| crystal | space group | case | method | remark | result |
|---|---|---|---|---|---|
| *CH3NC(CH2)O → *CH3NC(CH)O + *H over Ru(10-11) | - | - | rev-vdW-DF2 | not checked against measurements | reaction energy for separately adsorbed reactants and products -0.14 eV |
| a-InGaZnO4 cooled at a rate of 270 × 10¹² K/s | - | O atom (bonded to 1 In and 2 Ga at 1.80 to 2.16 Å), quenched structure 5, no defects | HSE06 on r2SCAN geometries | such values missed their lab check; a learned potential made the glass | ¹⁷O NMR quadrupolar coupling parameter C_Q 4.80 MHz |
| O + Co system (two neutral atoms in free space) | - | lowest electronic state found, unrestricted calculation | scalar-relativistic r2SCAN | - | ⟨S²⟩(R = 0.9 Å) 3.75; ⟨S²⟩(R = 1 Å) 3.75; ⟨S²⟩(R = 1.1 Å) 3.75; ⟨S²⟩(R = 1.2 Å) 3.75; ⟨S²⟩(R = 1.3 Å) 3.76; ⟨S²⟩(R = 1.4 Å) 3.76 |
| *CH3NHC → *CH3NC + *H over Ni(111) | - | - | harmonic transition-state theory on RPBE//rev-vdW-DF2 | - | log10(kf/s⁻¹) at 200 °C -1.2; log10(kf/s⁻¹) at 300 °C 1.2; log10(kf/s⁻¹) at 400 °C 2.9; log10 kb (s⁻¹ per site, unit coverages) at 300 °C -0.1 |
| amorphous indium gallium oxide with an atomic In:Ga ratio of 1:1 | - | Ga atom (neighbours O at 1.84, 1.88, 1.88 and 1.90 Å; nearest metal Ga at 3.07 Å; 4.72 Å from the defect) at an O vacancy (charge +1; the missing O was bonded to 3 Ga; nearest metals Ga at 1.8 Å, Ga at 2.5 Å, Ga at 2.7 Å, In at 3.0 Å and Ga at 3.3 Å) | HSE06 on r2SCAN geometries | not checked against measurements; a learned potential made the glass; it may ionize in a larger cell; this method's Ga and In couplings were 30 to 70% too small in two measured radicals; the isotropic part lacks core polarization; this form is never the stable one in HSE06 | isotropic ⁶⁹Ga hyperfine interaction A_iso 151 MHz; principal ⁶⁹Ga hyperfine coupling constant of smallest magnitude 148 MHz; intermediate-magnitude ⁶⁹Ga A-tensor principal component 148 MHz; ⁶⁹Ga hyperfine principal value (largest in magnitude) 158 MHz |
| perovskite SrTiO3 with 1 Al for Ti and 1 interstitial H in 4 formula units | - | lowest arrangement found, stress-free, space group P1 | HSE06 on r2SCAN+rVV10 geometries | not checked against measurements | calculated VBM–CBM gap 3.20 eV |
| Si(100)-(2×1), with one H on each dimer atom | - | O atom (in C3CoNO4; bonded to N, and to Si of the surface) of reacted Co(CO)3(NO) (inserted into a surface Si-Si bond), coverage 0.85 per nm² | r2SCAN ΔSCF on r2SCAN+rVV10 geometries | not checked against measurements; other products may be lower | O 1s initial-state shift vs. N-bound O in Co(CO)3(NO)(g) -2.22 eV |
| monoclinic HfO2 | - | H-F pair (H_i–F_O), charge +1, spin 1/2, on the O site with 3 Hf at a mean 2.08 Å, about C1 symmetry, nucleus: Hf with 7 O at 2.06 to 2.25 Å, 3.2 Å from the atom with the most spin | r2SCAN on HSE06 geometries | hardly checked against measurements for such a metal; this charge is never the stable one; the orbital term is left out, and may be large; the isotropic part lacks core polarization | A_iso(¹⁷⁷Hf) -24.9 MHz; ¹⁷⁷Hf anisotropic hyperfine parameter b (A∥ = a + 2b) 4.86 MHz |
| alpha-cristobalite SiO2 (101) surface carrying 4.9 × 10¹⁴ single silanols/cm² | - | band of the Si-O stretch of OH bonded to Hf and Si (mixed with the motion of the slab's own bonds; one mode per cell) at the reacting site after the step O-H* + Hf(OMe)4 → O-Hf(OMe)3* + MeOH, computational cell 1.6 nm² in area | r2SCAN+rVV10 | such values missed their lab check in r2SCAN+rVV10; the product may have lower forms | harmonic vibrational wavenumber ν̃ 853 cm^-1; harmonic frequency ω of the deuterated analog (D for H) 857 cm^-1 |
| the L12 Al3Sc(111) / 8.1 O atoms per nm² / L12 Al3Sc(111) junction | - | listed from the bottom up, close-packed rows parallel, the two leads aligned | LAK + Landauer transport | the same calculation in r2SCAN missed its lab check on sharp joins of pure metals; an idealized interface; a lower structure may exist | area-specific resistance 2.28 fΩ m²; R̄ 55.1 %; areal Landauer conductance 0.2423 ×10¹⁵ S/m² |
| CH3NH2* → CH3* + NH2* on Ni/Si-terminated NiSi(111) | - | - | r2SCAN+rVV10//rev-vdW-DF2 | not checked against measurements | reaction energy for separately adsorbed reactants and products -1.22 eV |
| bare α-Al2O3(0001) slab | - | ordered monolayer of the alcohol C12H26O (R-OH → RO* + H*, R = dodecyl, H* on a surface anion), coverage 3.41 molecules nm⁻², 2 per surface cell | rev-vdW-DF2 | this kind of calculation missed its lab check | height of the monolayer's topmost atom above that of the uncoated surface, excluding hydrogen atoms 10.9 Å |
| Cd + Te system (two neutral atoms in free space) | - | state: lowest found, energy reference: free atoms | scalar-relativistic CCSD(T) | not checked against measurements | interaction energy at a separation of 1.5 Å 31.41 eV; interaction energy at a separation of 1.6 Å 20.32 eV; interaction energy at a separation of 1.8 Å 8.087 eV; interaction energy at a separation of 2 Å 2.652 eV; interaction energy at a separation of 2.2 Å 0.357 eV; interaction energy at a separation of 2.4 Å -0.438 eV |
| amorphous indium zinc oxide with an atomic In:Zn ratio of 1:3 | - | O atom (neighbours Zn at 1.99 Å (which has 5 O), Zn at 2.04 Å (4 O), Zn at 2.08 Å (4 O), In at 2.19 Å (6 O)), defect-free, melt-quenched sample 4, broadened by 1 eV, energy scale aligned to the experimental peak of ZnO | r2SCAN with half a core hole | not checked against measurements; a learned potential made the glass | O K-edge absorption cross section at the 1st of 3 peaks 0.96 Mb; O K-edge XAS peak cross-section (peak 2 of 3) 1.03 Mb; absolute height of the 3rd of 3 oxygen K-edge absorption peaks 0.60 Mb |
| isolated slab with 8 metal-atom layers built from bulk P42/nmc ZrO2 in the (100) orientation | - | indexing cell 3.6 Å × 3.6 Å × 5.2 Å, NH3 uptake of 3 per 37 Å² per side | r2SCAN on r2SCAN+rVV10 geometries | not checked against measurements; rough, as the bare film leaves this phase | adsorption energy per NH3 relative to the bare film (negative if favorable) -0.756 eV |
| amorphous Si3N4 surface with 4.3 NH2 nm⁻² and 4.3 NH nm⁻² | - | reaction C6H4N3* + H2O → benzotriazole + OH* at a full inhibitor layer of benzotriazole (bound by benzotriazole + NH2* → C6H4N3* + NH3; 3.4 per nm²), 1.16 nm² of surface per supercell | r2SCAN+rVV10 | one patch of a glass that a learned potential made; the saddle covers only part of the step; the slab has a lower form; the top comes before the co-reactant splits | Bader partial charge on the reacting Si atom in the transition-state structure 3.17 e; Bader partial charge on the reacting O atom in the transition-state structure -1.24 e; Bader partial charge on the reacting H atom in the transition-state structure 0.60 e |
| gaseous Sn(OMe)3 | - | name: trimethoxotin | ωB97X-D3(BJ) | - | E_ZPE 3.387 eV |
| the reaction CH3CHNC(CH3)NC(CH2)CH3* → CH3C(CH2)NC(CH3)NCCH3* + H* on Ni-terminated δ-Ni2Si(100) (axes b < a < c) | - | - | harmonic transition-state theory on rev-vdW-DF2 | this method missed its lab check on barriers | log10(kf/s⁻¹) at 200 °C 4.4; log10(kf/s⁻¹) at 300 °C 6.0; log10(kf/s⁻¹) at 400 °C 7.2; log10 kb (s⁻¹ per site, unit coverages) at 300 °C 8.5; log10 of the reactive sticking coefficient at 300 °C 0.0 |
| Mo(110), with half a layer of O in threefold hollows (2×1) | - | surface Mo atom (bonded to O and 10 Mo, and to 2 O of the adsorbate; 1.1 Å below the adsorbate-free surface's top heavy atom; Mo-O 2.10 Å, Mo-Mo 2.64 to 3.19 Å, Mo-adsorbate O 2.13 to 2.34 Å) beside intact adsorbed hexafluoroacetylacetone (enol), coverage 0.89 per nm² | RPBE ΔSCF on r2SCAN+rVV10 geometries | its lab check passed, but had no case like this; at best metastable, as a reacted form is lower | Mo 3d5/2 binding energy (referenced to the Fermi level, calibrated to one measured line) 228.39 eV; Mo 3d5/2 chemical shift referenced to the substrate's own Mo 3d5/2 line 0.49 eV |
| elementary step CHCCHCHC* → CCHCHC* + CH* on Al-terminated γ-phase TiAl(110) | - | - | harmonic transition-state theory on RPBE//rev-vdW-DF2 | - | log10(kf/s⁻¹) at 200 °C 8.7; log10(kf/s⁻¹) at 300 °C 9.6; log10(kf/s⁻¹) at 400 °C 10.2; log10 kb (s⁻¹ per site, unit coverages) at 300 °C 4.7 |
| HfBe2 | P6/mmm | - | r2SCAN+SOC | not checked against measurements; the lattice has imaginary phonons at 295 K in one or more functionals | product of bulk resistivity and electron mean free path for current along a, with constant mean free path 10.7 ×10⁻¹⁶ Ω m²; (ρ₀λ)_c, constant mean free path 7.00 ×10⁻¹⁶ Ω m²; orientation-averaged ρ₀λ figure of merit in the constant-mean-free-path approximation 9.09 ×10⁻¹⁶ Ω m² |
| clean TiN(100) surface | - | reaction Ru(dmbd)(CO)3 → Ru(CO)3* + dmbd* (Ru(dmbd)(CO)3 = tricarbonyl(2,3-dimethylbutadiene)ruthenium) at a full inhibitor layer of butanethiol (bound by BuSH → C4H9S* + ½ H2; 5.6 per nm²), supercell area 1.78 nm², p_gas = 10 Pa | transition-state theory on rev-vdW-DF2//r2SCAN+rVV10 | not checked against measurements; from a constrained structure, not a true saddle; its electronic state is in doubt; the final products' energy is unknown; the inhibitors move aside, over an unknown barrier; the reference layer relaxed to a lower form; with estimated vibrations | log10 of the net rate per site in s⁻¹ at 150 °C, ignoring competing reactions -79.3; log10 of the net rate per site in s⁻¹ at 250 °C, ignoring competing reactions -64.8; log10 of the net rate per site in s⁻¹ at 350 °C, ignoring competing reactions -54.9 |
| clean W(110) | - | reaction iPrOH → C3H7O* + H* (by C-H scission; iPrOH = isopropanol), supercell area 1.13 nm², p_gas = 10 Pa | transition-state theory on r2SCAN+rVV10 | this method missed its lab check on sticking probabilities; a lower path may exist; with estimated vibrations | log10 of the pre-exponential factor for the reaction from the adsorbed state in s⁻¹ at 250 °C 12.4; log10 of the rate constant from the adsorbed state in s⁻¹ at 250 °C 7.7 |
| first transition state in the aqueous cleavage of the Si-O bond of Si(NH2)2(OH)-OSiH3 (a cluster model of silicon oxynitride) by OH⁻ | - | 3 further explicit waters, etchant at 1 mol/L, associative path; at this point: Si-O forms and H transfer | ωB97M-V/SMD//B3LYP-D4 | - | Si(central)–O(leaving) Wiberg index 0.58; charge of the central Si in Knizia's intrinsic atomic orbital scheme 1.78 e; IAO charge on the leaving O -1.04 e; WBI(Si–O, forming) 0.30 |
| Cu | Fm-3m | Ti-Cl complex formed by replacing two Cu atoms with one Ti and one Cl, supercell, N_sites = 108 | PBEsol on rescaled r2SCAN geometries | the same calculation in r2SCAN missed its lab check on indium's pairs in Cu and Ag | maximum binding energy among the configurations examined (attraction positive) 0.243 eV |
| 9R Li | - | (10-10)-oriented single crystal, current in the (10-10) plane at 90° to [-12-10], completely diffuse boundary scattering at the surfaces | r2SCAN + a Boltzmann size-effect model | not checked against measurements | resistivity of a 5 nm wide square wire at 295 K 32.8 μΩ cm; resistivity of a 10 nm wide square wire at 295 K 20.3 μΩ cm; resistivity of a 20 nm wide square wire at 295 K 14.2 μΩ cm |
| gas-phase AsOBr fragmenting into AsBr and atomic oxygen | - | - | r2SCAN-D4//ωB97X-D3(BJ) | not checked against measurements | bond cleavage energy at 0 K 5.16 eV |
| (Zn, V)-codoped AlN in the rocksalt structure (16.7% and 8.33% of cation sites, respectively) | - | 0 GPa, Al36Zn8V4N48 quasirandom supercell, single configuration | HSE06 on r2SCAN+rVV10 geometries | not checked against measurements | ΔEv relative to wurtzite (anion alignment) 0.01 eV; conduction band minimum relative to that of the wurtzite phase, anion-aligned -0.16 eV |
| a-In–Ga–Zn–O with cation ratio In:Ga:Zn = 5:1:6 | - | O atom (bonded to 2 In and 2 Zn; 2.65 Å from the defect) at an O vacancy holding one H (charge -1; as H on metal; the missing O was bonded to 1 In and 3 Zn; nearest metals Zn at 1.6 Å, Zn at 1.8 Å, In at 2.0 Å, Zn at 2.2 Å and Zn at 3.1 Å) | r2SCAN meta-GGA | not checked against measurements; a learned potential made the glass; it may ionize in a larger cell; metals trap two of the electrons, and in HSE06 such forms are almost never as stable as charge +1; without the cell's charged background, about 0.2 eV higher per unit of positive charge; with the core hole its sign may differ | initial-state oxygen 1s core-electron binding energy minus its mean value in the film without defects -0.32 eV; change in the atom's initial-state O 1s binding energy on introducing the defect -0.16 eV |
| a-In–Ga–Zn–O with cation ratio In:Ga:Zn = 1:1:4 | - | no defects introduced | HSE06 on r2SCAN geometries | such values missed their lab check; a learned potential made the glass | average absolute oxygen-17 quadrupole coupling constant C_Q (mean of 4 quenched samples) 3.18 MHz; ¹⁷O NMR quadrupolar coupling C_Q (mean absolute value, minimum over 4 melt-quench models) 3.09 MHz; largest site-averaged ¹⁷O C_Q magnitude among 4 quenched models 3.24 MHz; scatter (1σ) of the mean size of the quadrupole coupling C_Q of ¹⁷O (over 4 quenched samples) 0.07 MHz; mean size of the quadrupole coupling C_Q of ⁶⁷Zn (mean over 4 quenched samples) 20.3 MHz; mean size of the quadrupole coupling C_Q of ⁶⁷Zn (lowest of 4 quenched samples) 18.8 MHz |
| gas-phase reaction SiH3(NSi2H6) → SiH2(NSi2H6) + H | - | NSi2H6: disilylamido | a collision-limit estimate on r2SCAN-D4//PBE0-D3(BJ) | not checked against measurements | upper bound on log10(k∞/s⁻¹) at 200 °C -22.5; upper bound on log10(k∞/s⁻¹) at 300 °C -15.5; upper bound on log10(k∞/s⁻¹) at 400 °C -10.6 |
| O_i defect in amorphous In-Ga-Zn oxide, cation ratio In:Ga:Zn = 1:1:2 | - | at a site where it rests at charge 0 as a peroxide ion, with O bonded to Ga at 1.89 Å, Ga at 1.97 Å, and O bonded to Zn at 2.10 Å, In at 2.14 Å, Fermi level at the conduction band minimum, against ½O2 | HISS | a learned potential made the glass; not checked against measurements, and a related check on crystals missed; a single hole may be bound too weakly; one site in one model | formation energy at charge -1 -0.09 eV |